DFT results

TlAt (Fm-3m), (001) surface, 7.0 Å film by HLE17 (remark: doubtful: the k-points may have missed a band edge, or a crossing of bands) → calculated E_gap 3.25 eV
Sr3Zn3SiGe2 (No. 155) by HSE06 hybrid DFT → E_f -0.49 eV atom⁻¹
Ba2IrO3 (Immm), (001) surface, 13.3 Å film by HSE06 hybrid DFT → density of states within about 0.2 eV of the Fermi energy 0.234 states/eV per atom
Ga3Al4P6As (R3m), neutral Ga-on-Al antisite (site 3 of 4), 56-atom cell, from the pure elements by DFT (PBEsol) → formation enthalpy 0.35 eV
α-diplatinum silicide by r2SCAN meta-GGA → a-axis lattice constant 3.933 Å, lattice parameter c 5.995 Å [measured: a = 3.93, c = 5.91 Å (tetragonal)]
KEuPdO3(100) (No. 12), 6.3 Å film by r2SCAN meta-GGA (remark: doubtful: it includes the strain energy of another functional's geometry) → surface energy per unit area 0.63 J m-2
Si8CGe7 (No. 25), neutral vacancy on the Si sublattice (VSi) (site 2 of 6), 32-atom cell by r2SCAN meta-GGA → calculated HOMO-LUMO gap 0.000 eV
Au10Zn2Bi (P-1) by HSE06 hybrid DFT → density of states within about 0.4 eV of the Fermi energy 0.280 states/eV per atom